First-principles data

With r²SCAN+rVV10, we obtain for HfCl4 adsorbed on clean C54-TiSi$_2$(001) (A = 1.57 nm² per cell) (remark: the slab has a lower form) a shortest distance from the molecule's Hf to the surface's Si of 2.61 Å, a shortest distance from the molecule's Cl to the surface's Ti of 2.43 Å, an elongation of the molecule's most stretched Hf-Cl bond on adsorption of 18 % and a net Bader charge of the adsorbed molecule of -0.84 e.